Calculated properties

Formula, Case, Functional, Remark, log10 of the relative uptake rate on Cu(111) versus SiO₂ at 150 °C
"bare copper(111) versus amorphous SiO₂, OH coverage 4.1 nm⁻²", "initial uptake of (cyclopentadienyl)tris(dimethylamido)hafnium after the inhibitor methanethiol (100 Pa; a full layer wherever it stays), precursor at 10 Pa", transition-state theory on rev-vdW-DF2//r²SCAN+rVV10 (no better than guessing on published processes), "this method missed its lab check on sticking probabilities; first steps on ideal surfaces, not a film's selectivity; one patch of a glass that a learned potential made; the slab has a lower form; this approach missed its lab check on selectivity", -24.6